When Ti3WSi4 (Pmmm) is calculated with PBEsol, the DOS within ~0.2 eV of EF is 0.553 states/eV per atom.
When the magnesium zinc fluoride Mg3ZnF8 (#71) is calculated with PBE, the total-energy difference E − E(ordered Cmmm) is 0.294 meV atom⁻¹.
We ran PBE on a sheet of HfSSe (-1.6% uniaxial strain along a shortest lattice vector) and found that its CBM depth below vacuum is 5.02 eV.
When In3GaTeSe3 (P3m1) (at 2 GPa) is calculated with LDA, the theoretical Eg is 0.00 eV.